Task: estimate the PET-MAD-S 1.6 (machine-learned potential) result for tetragonal Ru₄AgGa₅ (space group P4/mmm).
Answer: lowest Γ-point phonon frequency excluding acoustic modes (imaginary reported as negative) 49.97 cm^-1

Task: estimate the DFT (PBEsol) result for cubic Ba₄Pd (space group Pm3̄m) (constrained to the Ba₄Ni lattice).
Answer: N(E) within ~0.2 eV of E_F 0.858 states/eV per atom, modulus of rigidity (Hill average) 10.46 GPa, isotropic Young's modulus in the Voigt–Reuss–Hill (VRH) scheme 26.42 GPa, C11 35.14 GPa, C12 10.30 GPa and C44 9.32 GPa

Task: estimate the PET-OMAD-S (machine-learned potential) result for monoclinic Sb₇O₅F₁₁ (space group C2) (pressure: 5 GPa).
Answer: cell volume per atom 13.2 Å^3/atom

Task: estimate the DFT (PBEsol) result for tetragonal Cd₃Be₂S₃Te₂ (space group I4̄m2) (remark: doubtful).
Answer: average high-frequency dielectric constant 7.475 and orientationally averaged refractive index in the long-wavelength limit 2.734

Q: What does PET-MAD-S 1.6 (machine-learned potential) give for monoclinic LaTlInSbSe₄ (space group P2/m)?
A: The cell volume per atom is 30.4 Å^3/atom.

Task: estimate the r²SCAN+rVV10 result for tetragonal Y₂CrPt₃Si₄ (space group P4̄m2).
Answer: N(E) within ~0.2 eV of E_F 0.347 states/eV per atom, spin polarisation near the Fermi level -7.68 % and maximum local spin moment 2.825 Bohr magnetons

Task: estimate the r2SCAN meta-GGA result for rhombohedral Nb₇Ni (space group R3̄m) (+1% axial strain in the [112̄0] direction).
Answer: N(E) within ~0.4 eV of E_F 0.940 states/eV per atom, strain energy per atom 0.669 meV atom⁻¹ and uniaxial stress (tension positive) 1.323 GPa

Q: What does DFT (PBEsol) give for monoclinic IrAuS₄ (space group P2/m) ((001) in-plane biaxial strain of +1.5%)?
A: The m_e* is 0.41 m_e.

Task: estimate the PET-OMat-S (machine-learned potential) result for monoclinic MnCo₂Pt₄Ni (space group P2/m).
Answer: bulk modulus B 126 GPa

Q: What does PBEsol+D3(BJ) give for hexagonal LaSi₄C₄ (space group P6̄m2)?
A: The N(E) within ~0.2 eV of E_F is 0.365 states/eV per atom.

Task: estimate the MACE-MPA-0 (machine-learned potential) result for Pb2TiSiO6 (space group P4/mmm).
Answer: modulus of rigidity (Hill average) 95.03 GPa, isotropic Young's modulus in the Voigt–Reuss–Hill (VRH) scheme 242.2 GPa, C11 264.9 GPa, C12 130.1 GPa, C13 135.1 GPa and C33 282.4 GPa

Task: estimate the DFT (PBEsol) result for orthorhombic Sn₃S (space group Pmm2) ((001) in-plane biaxial strain of +3%) (remark: doubtful: the k-mesh, or the interpolation on it, may be too coarse).
Answer: N(E) within ~0.2 eV of E_F 0.434 states/eV per atom and ⟨v_F⟩ 6.948 10⁵ m/s

Q: What does r2SCAN meta-GGA give for trigonal BaLuP₂O₈ (space group P3̄m1) ((0001) in-plane biaxial strain of +2%)?
A: The N(E) within ~0.4 eV of E_F is 0.807 states/eV per atom, the strain energy per atom is 6.004 meV atom⁻¹ and the ⟨σ_∥⟩ (tension positive) is 3.008 GPa.

Q: What does HSE06 hybrid DFT give for trigonal Mg₃Pd₄Ga₂ (space group P3̄m1) ((0001) in-plane biaxial strain of -2.4%)?
A: The cell volume per atom is 15.1 Å^3/atom.

Task: estimate the DFT-LDA result for hexagonal ScSb (space group P6₃/mmc).
Answer: N(E) within ~0.2 eV of E_F 0.246 states/eV per atom and ⟨v_F⟩ 4.739 10⁵ m/s

Q: What does MACE-MPA-0 (machine-learned potential) give for monoclinic HfTi₂Se₆ (space group C2/m) ((001) in-plane biaxial strain of -2.4%)?
A: The cell volume per atom is 23.8 Å^3/atom.

Q: What does r²SCAN+rVV10 give for cubic TlNiF₃ (space group Pm3̄m) (constrained to the TlPdF₃ lattice)?
A: The computed band gap E_g is 2.30 eV.

Q: What does HSE06 hybrid DFT give for hexagonal Mg₃Zn₄Si₂ (space group P6̄2m)?
A: The lowest Γ-point phonon frequency excluding acoustic modes (imaginary reported as negative) is 91.07 cm^-1.

Task: estimate the SevenNet-0 (machine-learned potential) result for tetragonal Mn₂FeCoN₄ (space group I4̄).
Answer: cell volume per atom 9.7 Å^3/atom

Task: estimate the r2SCAN meta-GGA result for rhombohedral Pb₃Cd₂Se₂Te₃ (space group R3m).
Answer: cell volume per atom 29.9 Å^3/atom

Task: estimate the rigid-ion Morse (force field) result for BaCaSnO4 (space group Cmc21).
Answer: lowest Γ-point phonon frequency excluding acoustic modes (imaginary reported as negative) -134.2 cm^-1

Q: What does mTASK give for hexagonal Co₃Ni (space group P6̄m2)?
A: The N(E) within ~0.2 eV of E_F is 0.665 states/eV per atom, the ⟨v_F⟩ is 4.250 10⁵ m/s, the spin polarisation near the Fermi level is -66.94 % and the maximum local spin moment is 1.916 Bohr magnetons.

Q: What does DFT (PBEsol) give for rhombohedral BaAl₂TiO₆ (space group R3) (R3 site ordering, fraction of unlike pairs = 67%)?
A: The energy per atom referenced to the R3̄-ordered phase with 67% unlike pairs is -1.437 meV atom⁻¹.

Task: estimate the r²SCAN+SOC result for tetragonal Ta₂Ir₅RuSi₄ (space group I4/mmm).
Answer: N(E) within ~0.4 eV of E_F 0.465 states/eV per atom